Simulation summary

[r2SCAN] Ga2Ag6Ca3Sr in R3m (remark: without LO-TO splitting): highest-frequency Γ mode without LO–TO splitting = 186 cm⁻¹
[PBEsol] Zn2Fe2Ge in P-3m1 (remark: without LO-TO splitting): highest-frequency Γ mode without LO–TO splitting = 308 cm⁻¹
[HSE06] PtWZr6 in I4/mmm (remark: without LO-TO splitting): highest-frequency Γ mode without LO–TO splitting = 211 cm⁻¹
[r2SCAN] TiTa4 in R-3m, -1.2% biaxial strain in the (0001) plane (remark: without LO-TO splitting): highest-frequency Γ mode without LO–TO splitting = 192 cm⁻¹
[PBEsol] La2CdAl7 in P4mm (remark: without LO-TO splitting): highest-frequency Γ mode without LO–TO splitting = 394 cm⁻¹
[LDA] Sn2GeSSe5 in P3m1, shear strain of +3.6% between the [11-20] and [1-100] directions (remark: without LO-TO splitting): highest-frequency Γ mode without LO–TO splitting = 312 cm⁻¹
[PBEsol] BiGa2SbO8 in Cmmm (remark: doubtful: differences from other cells or methods may come from unequal k-meshes, smearings or other settings; without LO-TO splitting): highest-frequency Γ mode without LO–TO splitting = 728 cm⁻¹
[CHGNet 0.3.0+D3(BJ) (machine-learned potential)] gamma-CsPbI3 in Pnma, -1.6% uniaxial strain along [100] (remark: without LO-TO splitting): highest-frequency Γ mode without LO–TO splitting = 92 cm⁻¹
[SevenNet-l3i5 (machine-learned potential)] CsCaCO3F in P-6m2 (remark: without LO-TO splitting): highest-frequency Γ mode without LO–TO splitting = 1421 cm⁻¹
[PBEsol] SrAu2Ga in R-3m (remark: without LO-TO splitting): highest-frequency Γ mode without LO–TO splitting = 169 cm⁻¹
[r2SCAN] LiNbO2 in P63/mmc, -2% biaxial strain in the (10-10) plane (remark: without LO-TO splitting): highest-frequency Γ mode without LO–TO splitting = 733 cm⁻¹
[r2SCAN] HfCo2Si2 in I4/mmm, (100) in-plane biaxial strain of +1.5% (remark: without LO-TO splitting): highest-frequency Γ mode without LO–TO splitting = 510 cm⁻¹
[PET-OMAD-S (machine-learned potential)] SnSi2Ge3 in Cm (remark: without LO-TO splitting): highest-frequency Γ mode without LO–TO splitting = 449 cm⁻¹
[PBEsol] IrBa2O4 in I4/mmm, -1.5% [110] uniaxial strain (remark: without LO-TO splitting): highest-frequency Γ mode without LO–TO splitting = 613 cm⁻¹
[HSE06] BiAlPAs in P-4m2 (remark: without LO-TO splitting): highest-frequency Γ mode without LO–TO splitting = 367 cm⁻¹
[PBEsol] Zr2CrN in R-3m (remark: without LO-TO splitting): highest-frequency Γ mode without LO–TO splitting = 505 cm⁻¹
[r2SCAN] Ga2In2As3Sb in Amm2, constrained to the In2Ga2P3Sb lattice (remark: without LO-TO splitting): highest-frequency Γ mode without LO–TO splitting = 263 cm⁻¹
[PBEsol] PbZnAg2S4 in I-4 (remark: without LO-TO splitting): highest-frequency Γ mode without LO–TO splitting = 293 cm⁻¹
[BEEF-vdW] NiNb in P21/m (remark: without LO-TO splitting): highest-frequency Γ mode without LO–TO splitting = 244 cm⁻¹
[r2SCAN] TaTlK2Se4 in I-42m, (001) in-plane biaxial strain of -1.2% (remark: without LO-TO splitting): highest-frequency Γ mode without LO–TO splitting = 272 cm⁻¹
[r2SCAN] Al3Pt4La in R-3m, (11-20) in-plane biaxial strain of +1.5% (remark: without LO-TO splitting): highest-frequency Γ mode without LO–TO splitting = 333 cm⁻¹
[HSE03] AuRuNb6 in Pm-3 (remark: without LO-TO splitting): highest-frequency Γ mode without LO–TO splitting = 288 cm⁻¹
[HSE06] Li4Cl3Br in Pm-3m, (001) in-plane biaxial strain of -1.2% (remark: without LO-TO splitting): highest-frequency Γ mode without LO–TO splitting = 304 cm⁻¹
[r2SCAN+D3(BJ)] Mo2TiSe6 in P3m1, -1.5% biaxial strain in (0001), no Poisson relaxation (remark: without LO-TO splitting): highest-frequency Γ mode without LO–TO splitting = 357 cm⁻¹